Simulation summary

crystal	space group	case	functional	remark	result
CoCr2Te4	C2/m, No. 12	(0 0 1) face, 11.6 Å thin film	PBEsol+DMFT	-	largest local d moment surviving at long times in the paramagnet 4.010 μB; highest instantaneous on-site magnetic moment of the d electrons 4.144 μB
FeGe5N6O3	P1	middle pair	PBEsol+DMFT	-	largest local d moment surviving at long times in the paramagnet 4.397 μB; highest instantaneous on-site magnetic moment of the d electrons 4.453 μB
Co2CuSn4	R-3m, No. 166	(10-11) face, 3.5 Å thin film	PBEsol+DMFT	-	largest local d moment surviving at long times in the paramagnet 0.343 μB; highest instantaneous on-site magnetic moment of the d electrons 1.420 μB; quasi-particle mass in units of the bare band mass 1.418
RhCu2Al3	P4/mmm, No. 123	Si(Al) (next to 6 Al, 4 Cu and 4 Rh), 1 in every 12 substituted	PBEsol+DMFT	-	largest local d moment surviving at long times in the paramagnet 0.065 μB; highest instantaneous on-site magnetic moment of the d electrons 1.083 μB
Mn2AlB2 MAB phase	Cmmm	Pd substituting for Mn, 1 in 10	PBEsol+DMFT	-	largest local d moment surviving at long times in the paramagnet 0.711 μB; highest instantaneous on-site magnetic moment of the d electrons 1.951 μB
quadruple perovskite YCr4Cu3O12	-	-	PBEsol+DMFT	-	largest local d moment surviving at long times in the paramagnet 2.239 μB; highest instantaneous on-site magnetic moment of the d electrons 2.601 μB
MgMnAu2	Fm-3m, No. 225	(1 1 0) face, 9.0 Å thin film	PBEsol+DMFT	-	largest local d moment surviving at long times in the paramagnet 3.881 μB; highest instantaneous on-site magnetic moment of the d electrons 3.940 μB
Cu2MnZrS4	Fmm2, No. 42	-	PBEsol+DMFT	-	largest local d moment surviving at long times in the paramagnet 4.650 μB; highest instantaneous on-site magnetic moment of the d electrons 4.690 μB
TiCo2NiSi2	Pmn21, No. 31	-	PBEsol+DMFT	-	largest local d moment surviving at long times in the paramagnet 0.169 μB; highest instantaneous on-site magnetic moment of the d electrons 1.601 μB; quasi-particle mass in units of the bare band mass 1.304
Fe2Pt3Cu	P4/mmm, No. 123	-	PBEsol+DMFT	-	largest local d moment surviving at long times in the paramagnet 2.580 μB; highest instantaneous on-site magnetic moment of the d electrons 2.813 μB
Co2In3	P-3m1, No. 164	Zn(Co), 1 in every 12 substituted	PBEsol+DMFT	doubtful: the cells may differ in a second way, such as a distortion that only some of them made, so their differences needn't come from the stated change	largest local d moment surviving at long times in the paramagnet 0.855 μB; highest instantaneous on-site magnetic moment of the d electrons 1.546 μB
Co2AlSi2	C2/m, No. 12	-	PBEsol+DMFT	-	largest local d moment surviving at long times in the paramagnet 0.040 μB; highest instantaneous on-site magnetic moment of the d electrons 1.284 μB; quasi-particle mass in units of the bare band mass 1.185
BaNiZnGe2	F222, No. 22	-	PBEsol+DMFT	-	largest local d moment surviving at long times in the paramagnet 0.090 μB; highest instantaneous on-site magnetic moment of the d electrons 0.972 μB; quasi-particle mass in units of the bare band mass 1.197
MnCuGa	P63/mmc, No. 194	(11-20) face, 8.2 Å thin film	PBEsol+DMFT	-	largest local d moment surviving at long times in the paramagnet 3.686 μB; highest instantaneous on-site magnetic moment of the d electrons 3.800 μB
Mo2CrPtN	P4/mmm, No. 123	-	PBEsol+DMFT	-	largest local d moment surviving at long times in the paramagnet 1.147 μB; highest instantaneous on-site magnetic moment of the d electrons 2.353 μB
B2 CoFe	Pm-3m, No. 221	Sc(Co), doped with 6.25% scandium	PBEsol+DMFT	-	largest local d moment surviving at long times in the paramagnet 2.396 μB; highest instantaneous on-site magnetic moment of the d electrons 2.669 μB
Ta2MoAl8Ni	P3m1, No. 156	-	PBEsol+DMFT	-	largest local d moment surviving at long times in the paramagnet 0.080 μB; highest instantaneous on-site magnetic moment of the d electrons 1.783 μB; quasi-particle mass in units of the bare band mass 1.063
Mn8Co4Si3Ge	P-43m, No. 215	-	PBEsol+DMFT	-	largest local d moment surviving at long times in the paramagnet 2.869 μB; highest instantaneous on-site magnetic moment of the d electrons 3.175 μB
Ba2PtNi	R3m, No. 160	neutral Vac(Ni), 28-atom supercell	PBEsol+DMFT	-	largest local d moment surviving at long times in the paramagnet 0.169 μB; highest instantaneous on-site magnetic moment of the d electrons 0.952 μB
V6AlGe	Pm-3, No. 200	Ga(Ge), 1 in every 4 substituted	PBEsol+DMFT	-	largest local d moment surviving at long times in the paramagnet 0.436 μB; highest instantaneous on-site magnetic moment of the d electrons 1.927 μB
FePt2	I4/mmm	(001) surface, 17.0 Å film	PBEsol+DMFT	-	largest local d moment surviving at long times in the paramagnet 2.695 μB; highest instantaneous on-site magnetic moment of the d electrons 2.899 μB
chalcopyrite magnesium silicon arsenide	-	Mg-site vanadium, 1 in every 10 substituted	PBEsol+DMFT	-	largest local d moment surviving at long times in the paramagnet 2.965 μB; highest instantaneous on-site magnetic moment of the d electrons 3.139 μB
MgVO3	Cmcm, No. 63	Sb(Mg), doped with 25% antimony	PBEsol+DMFT	-	largest local d moment surviving at long times in the paramagnet 1.892 μB; highest instantaneous on-site magnetic moment of the d electrons 2.142 μB
FeIr2Rh	Pmm2	(110) surface, 4.3 Å film	PBEsol+DMFT	not the ground state	largest local d moment surviving at long times in the paramagnet 2.410 μB; highest instantaneous on-site magnetic moment of the d electrons 2.731 μB
HfW2TiO8	Imm2	-	PBEsol+DMFT	-	largest local d moment surviving at long times in the paramagnet 0.140 μB; highest instantaneous on-site magnetic moment of the d electrons 1.228 μB
MnRuCoGa	F-43m	Al substituting for Ga, 1 in 8	PBEsol+DMFT	-	largest local d moment surviving at long times in the paramagnet 3.285 μB; highest instantaneous on-site magnetic moment of the d electrons 3.509 μB
haydeeite (MgH6Cu3O6Cl2)	-	neutral Cl(i), 36-atom supercell	PBEsol+DMFT	-	largest local d moment surviving at long times in the paramagnet 0.789 μB; highest instantaneous on-site magnetic moment of the d electrons 0.938 μB
RhSn2	I4/mcm, No. 140	As(Sn), 1 in every 16 substituted	PBEsol+DMFT	-	largest local d moment surviving at long times in the paramagnet 0.050 μB; highest instantaneous on-site magnetic moment of the d electrons 1.165 μB
Mn4FeNi5	P2/m, No. 10	-	PBEsol+DMFT	-	largest local d moment surviving at long times in the paramagnet 2.251 μB; highest instantaneous on-site magnetic moment of the d electrons 2.590 μB
perovskite strontium ferrate(IV)	-	-	PBEsol+DMFT	-	largest local d moment surviving at long times in the paramagnet 3.657 μB; highest instantaneous on-site magnetic moment of the d electrons 3.829 μB
Zr2FePtSb2	I-42d	-	PBEsol+DMFT	-	largest local d moment surviving at long times in the paramagnet 0.027 μB; highest instantaneous on-site magnetic moment of the d electrons 1.678 μB
YScFe2CGe2	Cm	(010) surface, 3.9 Å film	PBEsol+DMFT	-	largest local d moment surviving at long times in the paramagnet 0.481 μB; highest instantaneous on-site magnetic moment of the d electrons 1.826 μB; quasi-particle mass in units of the bare band mass 1.310